Calculated properties

- Ru2Al3 in I4/mmm, Cl on Al's site, the 4e Al site: PBEsol + defect scattering theory (remark: not checked against measurements) average residual resistivity per at.% over crystal directions, dilute limit 26.0 μΩ cm per at.%
- AlZr in Cmcm, O interstitial defect (O_i): RPBE + defect scattering theory (remark: not checked against measurements) average residual resistivity per at.% over crystal directions, dilute limit 18.4 μΩ cm per at.%
- pentatungsten trisilicide in I4/mcm, substitutional Cl (Cl_Si) in the off-centre configuration, Si site with multiplicity 4 and Wyckoff letter a: LAK + defect scattering theory (remark: not checked against measurements; spin-orbit coupling would change it) average residual resistivity per at.% over crystal directions, dilute limit 39.9 μΩ cm per at.%
- zirconium disilicide in Cmcm, C-on-Si substitution (CSi), 4c Si position, closest atom Si at 2.60 Å: PBEsol + defect scattering theory (remark: not checked against measurements) average residual resistivity per at.% over crystal directions, dilute limit 28.1 μΩ cm per at.%
- Al3Sc in Pm-3m, off-center F on Al's site: RPBE + defect scattering theory (remark: not checked against measurements) specific residual resistivity (dilute limit) 19.6 μΩ cm per at.%
- Pt2Al3 in P-3m1, No. 164, off-center Cl on the Al site, Wyckoff position 1a of Al: RPBE + defect scattering theory (remark: not checked against measurements; spin-orbit coupling would change it) average residual resistivity per at.% over crystal directions, dilute limit 27.9 μΩ cm per at.%
- molybdenum disilicide in I4/mmm, Zr-on-Si substitution (ZrSi): RPBE + defect scattering theory (remark: not checked against measurements; only the initial slope, as a whole at.% may add far less) average residual resistivity per at.% over crystal directions, dilute limit 19.2 μΩ cm per at.%
- Au in Fm-3m, Pt on Au's site: r²SCAN + defect scattering theory (remark: spin-orbit coupling would change it) specific residual resistivity (dilute limit) 0.661 μΩ cm per at.%
- TiSi in Pnma, interstitial O: r²SCAN + defect scattering theory (remark: not checked against measurements; only the initial slope, as a whole at.% may add far less) average residual resistivity per at.% over crystal directions, dilute limit 44.8 μΩ cm per at.%, specific residual resistivity along the a axis (dilute limit) 45.9 μΩ cm per at.%, dilute-limit defect resistivity per at.% for current along b 41.6 μΩ cm per at.%, specific residual resistivity along the c axis (dilute limit) 47.0 μΩ cm per at.%
- tungsten disilicide in I4/mmm, W vacancy (VW): r²SCAN + defect scattering theory (remark: not checked against measurements; only the initial slope, as a whole at.% may add far less) average residual resistivity per at.% over crystal directions, dilute limit 68.8 μΩ cm per at.%, specific residual resistivity along the a axis (dilute limit) 86.7 μΩ cm per at.%, specific residual resistivity along the c axis (dilute limit) 33.1 μΩ cm per at.%
- pentatitanium trisilicide in P63/mcm, C-on-Si substitution (CSi): LAK + defect scattering theory (remark: not checked against measurements; only the initial slope, as a whole at.% may add far less) average residual resistivity per at.% over crystal directions, dilute limit 19.1 μΩ cm per at.%
- hafnium disilicide in Cmcm, antisite Si on the Hf sublattice (SiHf): r²SCAN + defect scattering theory (remark: not checked against measurements) average residual resistivity per at.% over crystal directions, dilute limit 17.9 μΩ cm per at.%, specific residual resistivity along the a axis (dilute limit) 12.1 μΩ cm per at.%, dilute-limit defect resistivity per at.% for current along b 31.2 μΩ cm per at.%, specific residual resistivity along the c axis (dilute limit) 10.5 μΩ cm per at.%
- TiSi2 in Cmcm, Ni on Si's site, the 4c Si site whose nearest neighbor is Si at 2.51 Å: LAK + defect scattering theory (remark: not checked against measurements) average residual resistivity per at.% over crystal directions, dilute limit 47.1 μΩ cm per at.%
- zirconium monosilicide in Cmcm, substitutional N (N_Si) in the off-centre configuration: PBEsol + defect scattering theory (remark: not checked against measurements) average residual resistivity per at.% over crystal directions, dilute limit 27.8 μΩ cm per at.%
- YAl2 in Fd-3m, N interstitial defect (N_i): PBEsol + defect scattering theory (remark: not checked against measurements) specific residual resistivity (dilute limit) 31.0 μΩ cm per at.%
- purple plague in Fm-3m, substitutional O (O_Al) in the off-centre configuration: LAK + defect scattering theory (remark: not checked against measurements; a host atom left its site as it relaxed; spin-orbit coupling would change it) specific residual resistivity (dilute limit) 18.1 μΩ cm per at.%